r²SCAN+U shifted to the HSE06 gap gives MgFeGe2O6 (space group C2/c, no. 15) a calculated offset of the absorption onset above the band gap of 1.76 eV, a direct-transition absorption onset at α = 10 × 10⁴ cm⁻¹ of 4.90 eV, an α_direct at λ = 589 nm of 0.019 per μm and a maximum theoretical PV efficiency for a 0.5-micrometer-thick absorber (direct absorption only) of 3.2 %.
r²SCAN shifted to the HSE06 gap predicts that HoErY2N4 (space group P2/m) (remark: 4f levels left out) has a calculated offset of the absorption onset above the band gap of 0.38 eV, a direct-transition absorption onset at α = 10 × 10⁴ cm⁻¹ of 1.54 eV, an α_direct at λ = 589 nm of 19 per μm and a maximum theoretical PV efficiency for a 0.5-micrometer-thick absorber (direct absorption only) of 21.9 %.